orthorhombic Al₂O₁₂W₃ was studied in PBE0, where its ΔEf equals -2.45 eV/atom.

CoHoO₃ (Pnma, #62) was studied in vdW-DF2, where its ΔEf equals -2.64 eV/atom.

NNb (Fm3̄m, #225) was studied in PBE+D3, where its ΔEf equals -1.09 eV/atom. Experiment gives NNb (phase not stated) a formation enthalpy of -237.7 kJ/mol (298 K).

Al₂Yb (Fd3̄m, #227) was studied in r2SCAN, where its ΔEf equals -0.49 eV/atom.